First-principles data

Calculations on triclinic C9H17NO3 (P-1) with r2SCAN+rVV10 shifted to the HSE06 gap yield an onset of direct absorption at 1 per μm of 6.26 eV, a calculated onset above band gap of 0.03 eV, an onset of direct absorption at 10 per μm of 6.74 eV, a direct absorption at 589 nm of 0.00 per μm and an efficiency of an ideal solar cell 0.5 μm thick by direct absorption of 0.0 %.
With r2SCAN shifted to the HSE06 gap+SOC, we obtain for monoclinic TlY(SO4)2 (C2/m) an onset of direct absorption at 1 per μm of 6.49 eV, a calculated onset above band gap of 0.09 eV, an onset of direct absorption at 10 per μm of 6.58 eV, a direct absorption at 589 nm of 0.00 per μm and an efficiency of an ideal solar cell 0.5 μm thick by direct absorption of 0.0 %.
Calculations on orthorhombic NaCuPO4 (P212121) with r2SCAN shifted to the HSE06 gap yield an onset of direct absorption at 1 per μm of 4.05 eV, a calculated onset above band gap of 0.00 eV, an onset of direct absorption at 10 per μm of 4.13 eV, a direct absorption at 589 nm of 0.00 per μm and an efficiency of an ideal solar cell 0.5 μm thick by direct absorption of 0.0 %.
With r2SCAN+U shifted to the HSE06 gap, we obtain for NiFeCrO4 spinel (P4122) an onset of direct absorption at 1 per μm of 3.31 eV, a calculated onset above band gap of 0.05 eV, an onset of direct absorption at 10 per μm of 3.49 eV, a direct absorption at 589 nm of 0.00 per μm and an efficiency of an ideal solar cell 0.5 μm thick by direct absorption of 2.2 %.
With r2SCAN shifted to the HSE06 gap, we obtain for monoclinic Na2CaMgF6 (P21/c) an onset of direct absorption at 1 per μm of 9.11 eV, a calculated onset above band gap of 0.04 eV, an onset of direct absorption at 10 per μm of 9.56 eV, a direct absorption at 589 nm of 0.00 per μm and an efficiency of an ideal solar cell 0.5 μm thick by direct absorption of 0.0 %.
With r2SCAN shifted to the HSE06 gap, we obtain for triclinic Gd5Y11O24 (P1) an onset of direct absorption at 1 per μm of 5.55 eV, a calculated onset above band gap of 0.12 eV, an onset of direct absorption at 10 per μm of 6.31 eV, a direct absorption at 589 nm of 0.00 per μm and an efficiency of an ideal solar cell 0.5 μm thick by direct absorption of 0.0 %.
Calculations on orthorhombic KHgP3O9 (P212121) with r2SCAN shifted to the HSE06 gap yield an onset of direct absorption at 1 per μm of 5.38 eV, a calculated onset above band gap of 0.40 eV, an onset of direct absorption at 10 per μm of 6.02 eV, a direct absorption at 589 nm of 0.00 per μm and an efficiency of an ideal solar cell 0.5 μm thick by direct absorption of 0.0 %.
Calculations on K2Pt(CN)4 (Pccn) with r2SCAN shifted to the HSE06 gap yield an onset of direct absorption at 1 per μm of 3.20 eV, a calculated onset above band gap of 0.00 eV, an onset of direct absorption at 10 per μm of 3.23 eV, a direct absorption at 589 nm of 0.00 per μm and an efficiency of an ideal solar cell 0.5 μm thick by direct absorption of 2.8 %.
Calculations on monoclinic MnGa2I2Cl6 (C2/m) with r2SCAN+U+rVV10 shifted to the HSE06 gap yield an onset of direct absorption at 1 per μm of 4.04 eV, a calculated onset above band gap of 0.20 eV, an onset of direct absorption at 10 per μm of 4.90 eV, a direct absorption at 589 nm of 0.00 per μm and an efficiency of an ideal solar cell 0.5 μm thick by direct absorption of 0.0 %.
Calculations on monoclinic K2PmDyS4 (P2/m) with r2SCAN+rVV10 shifted to the HSE06 gap (remark: 4f levels left out) yield an onset of direct absorption at 1 per μm of 3.69 eV, a calculated onset above band gap of 0.55 eV, an onset of direct absorption at 10 per μm of 3.84 eV, a direct absorption at 589 nm of 0.00 per μm and an efficiency of an ideal solar cell 0.5 μm thick by direct absorption of 0.7 %.
Calculations on CaCdBr4 (C2/m) with r2SCAN+rVV10 shifted to the HSE06 gap yield an onset of direct absorption at 1 per μm of 4.35 eV, a calculated onset above band gap of 0.12 eV, an onset of direct absorption at 10 per μm of 5.11 eV, a direct absorption at 589 nm of 0.00 per μm and an efficiency of an ideal solar cell 0.5 μm thick by direct absorption of 0.0 %.
Calculations on Sr2(O2)F2 (C2/m) with r2SCAN shifted to the HSE06 gap yield an onset of direct absorption at 1 per μm of 6.02 eV, a calculated onset above band gap of 0.99 eV, an onset of direct absorption at 10 per μm of 7.42 eV, a direct absorption at 589 nm of 0.00 per μm and an efficiency of an ideal solar cell 0.5 μm thick by direct absorption of 0.0 %.
With r2SCAN+rVV10 shifted to the HSE06 gap, we obtain for monoclinic C6H6Cl2KNO3S (P21/c) an onset of direct absorption at 1 per μm of 4.49 eV, a calculated onset above band gap of 0.09 eV, an onset of direct absorption at 10 per μm of 4.69 eV, a direct absorption at 589 nm of 0.00 per μm and an efficiency of an ideal solar cell 0.5 μm thick by direct absorption of 0.0 %.
Calculations on monoclinic CdMn2Cl6 (C2/m) with r2SCAN+U+rVV10 shifted to the HSE06 gap yield an onset of direct absorption at 1 per μm of 5.72 eV, a calculated onset above band gap of 1.03 eV, an onset of direct absorption at 10 per μm of 6.13 eV, a direct absorption at 589 nm of 0.00 per μm and an efficiency of an ideal solar cell 0.5 μm thick by direct absorption of 0.0 %.
With r2SCAN shifted to the HSE06 gap, we obtain for Sr2PtHfO6 (C2/m) an onset of direct absorption at 1 per μm of 3.85 eV, a calculated onset above band gap of 0.37 eV, an onset of direct absorption at 10 per μm of 4.50 eV, a direct absorption at 589 nm of 0.00 per μm and an efficiency of an ideal solar cell 0.5 μm thick by direct absorption of 0.3 %.
Calculations on C14H9BrN2 (P21) with r2SCAN+rVV10 shifted to the HSE06 gap yield an onset of direct absorption at 1 per μm of 3.30 eV, a calculated onset above band gap of 0.05 eV, an onset of direct absorption at 10 per μm of 3.31 eV, a direct absorption at 589 nm of 0.00 per μm and an efficiency of an ideal solar cell 0.5 μm thick by direct absorption of 2.2 %.
With r2SCAN+rVV10 shifted to the HSE06 gap, we obtain for triclinic Ge2S3Br2 (P-1) an onset of direct absorption at 1 per μm of 3.79 eV, a calculated onset above band gap of 0.19 eV, an onset of direct absorption at 10 per μm of 4.48 eV, a direct absorption at 589 nm of 0.00 per μm and an efficiency of an ideal solar cell 0.5 μm thick by direct absorption of 0.3 %.
Calculations on rhombohedral Fr2ZrTe3O12 (R-3m) with r2SCAN shifted to the HSE06 gap yield an onset of direct absorption at 1 per μm of 4.11 eV, a calculated onset above band gap of 0.66 eV, an onset of direct absorption at 10 per μm of 4.57 eV, a direct absorption at 589 nm of 0.00 per μm and an efficiency of an ideal solar cell 0.5 μm thick by direct absorption of 0.0 %.
Calculations on rhombohedral Mn3TiO8 (R-3m) with r2SCAN+U+rVV10 shifted to the HSE06 gap yield an onset of direct absorption at 1 per μm of 3.48 eV, a calculated onset above band gap of 0.25 eV, an onset of direct absorption at 10 per μm of 3.69 eV, a direct absorption at 589 nm of 0.00 per μm and an efficiency of an ideal solar cell 0.5 μm thick by direct absorption of 1.5 %.
With r2SCAN shifted to the HSE06 gap, we obtain for monoclinic YScGeO5 (C2/c) an onset of direct absorption at 1 per μm of 5.56 eV, a calculated onset above band gap of 0.21 eV, an onset of direct absorption at 10 per μm of 6.46 eV, a direct absorption at 589 nm of 0.00 per μm and an efficiency of an ideal solar cell 0.5 μm thick by direct absorption of 0.0 %.
Calculations on SrNi2Fe(PO4)3 (Imma) with r2SCAN+U shifted to the HSE06 gap yield an onset of direct absorption at 1 per μm of 3.48 eV, a calculated onset above band gap of 0.05 eV, an onset of direct absorption at 10 per μm of 3.72 eV, a direct absorption at 589 nm of 0.00 per μm and an efficiency of an ideal solar cell 0.5 μm thick by direct absorption of 1.3 %.
With r2SCAN shifted to the HSE06 gap, we obtain for monoclinic Cs2Pt(CO3)2 (C2/m) an onset of direct absorption at 1 per μm of 4.69 eV, a calculated onset above band gap of 1.51 eV, an onset of direct absorption at 10 per μm of 6.01 eV, a direct absorption at 589 nm of 0.00 per μm and an efficiency of an ideal solar cell 0.5 μm thick by direct absorption of 0.1 %.
Calculations on rhombohedral CsBa2ReO6 (R-3) with r2SCAN shifted to the HSE06 gap yield an onset of direct absorption at 1 per μm of 3.70 eV, a calculated onset above band gap of 0.27 eV, an onset of direct absorption at 10 per μm of 4.11 eV, a direct absorption at 589 nm of 0.00 per μm and an efficiency of an ideal solar cell 0.5 μm thick by direct absorption of 0.5 %.
Calculations on triclinic HgMoCl5 (P-1) with r2SCAN+U+rVV10 shifted to the HSE06 gap yield an onset of direct absorption at 1 per μm of 3.56 eV, a calculated onset above band gap of 0.30 eV, an onset of direct absorption at 10 per μm of 3.89 eV, a direct absorption at 589 nm of 0.00 per μm and an efficiency of an ideal solar cell 0.5 μm thick by direct absorption of 1.1 %.